With DFT-PBEsol, we obtain for a (11-20)-oriented surface of nickeline (nickel monoarsenide) (P63/mmc) (5.4 Å thick layer) a mean density of states in a window of roughly ±0.4 eV centred on EF of 0.643 states/eV per atom.